crystal & space group & system & method & remark & defect formation enthalpy ΔH$_{f}$ [eV] \\
\hline
As$_{5}$BGa$_{4}$ & R3m & neutral arsenic vacancy ($\mathrm{V_{As}}$) (site 3 of 5), 70 atoms per supercell, pure elements as reference & DFT (PBEsol) & - & 2.79 \\
Cd$_{2}$S$_{2}$SeZn & P3m1 & neutral cadmium vacancy ($\mathrm{V_{Cd}}$) (next to 1 S and 3 Se), 24 atoms per supercell, pure elements as reference & DFT (PBEsol) & doubtful & 2.85 \\
HfLi$_{2}$Na$_{2}$O$_{4}$ & C2/m & neutral lithium vacancy ($\mathrm{V_{Li}}$), 27 atoms per supercell, pure elements as reference & vdW-DF-cx & doubtful: it includes the strain energy of another functional's geometry & 4.24 \\
NO$_{2}$Zr$_{6}$ & Pnnm & neutral oxygen vacancy ($\mathrm{V_{O}}$), 36 atoms per supercell, pure elements as reference & DFT-LDA & doubtful: it includes the strain energy of another functional's geometry & 6.43 \\
BiGe$_{3}$Sc$_{8}$Te$_{4}$ & R$\bar{3}$m & neutral tellurium vacancy ($\mathrm{V_{Te}}$) (site 2 of 2), 32 atoms per supercell, pure elements as reference & r2SCAN meta-GGA & - & 4.01 \\
Ni5Ge3 & P63/mcm & neutral Ni vacancy (8-fold site), 32-atom cell, Ni-rich & DFT (PBEsol) & - & 0.44 \\
SrRh2Sn2 & P4/nmm & neutral Rh-on-Sn antisite (4-fold site), 30-atom cell, from the pure elements & DFT (PBEsol) & - & 1.48 \\
AlInN$_{6}$Sc$_{4}$ & Pmm2 & neutral nitrogen vacancy ($\mathrm{V_{N}}$) (site 4 of 6), 48 atoms per supercell, pure elements as reference & DFT-LDA & doubtful: it includes the strain energy of another functional's geometry & 2.88 \\
Hf$_{2}$Mg$_{3}$N$_{6}$Ti & C2/m & neutral magnesium vacancy ($\mathrm{V_{Mg}}$) (site 2 of 2), 36 atoms per supercell, pure elements as reference & optB88-vdW & doubtful: it includes the strain energy of another functional's geometry & 5.79 \\
Au$_{5}$Ca$_{6}$Cu & C2/m & neutral antisite copper on the calcium sublattice ($\mathrm{Cu_{Ca}}$) (next to 6 Au and 2 Cu), 36 atoms per supercell, pure elements as reference & r2SCAN+SOC & doubtful: it includes the strain energy of another functional's geometry & 1.36 \\
MnPt$_{9}$Sc$_{2}$ & P4/mmm & neutral oxygen interstitial defect ($\mathrm{O_{i}}$), 24 atoms per supercell, pure elements as reference & vdW-DF-cx & doubtful: it includes the strain energy of another functional's geometry & 0.78 \\
BaCuSi & P4/nmm & neutral silicon vacancy ($\mathrm{V_{Si}}$), 24 atoms per supercell, pure elements as reference & HSE06 hybrid DFT & doubtful: it includes the strain energy of another functional's geometry & 0.98 \\